Calculated properties

With PBEsol on HSE06 geometries, we obtain for B on Al's site next to Ga on Al's site in wurtzite AlN (P63mc) (charge +1, spin 1/2, about C1 symmetry, nucleus: Al with 4 N at 1.87 to 1.90 Å, 1.9 Å from the atom with the most spin) a quadrupole coupling eQVzz/h of ²⁷Al of 4.92 MHz and a net spin on the atom (in its Voronoi cell) of 0.003 electrons.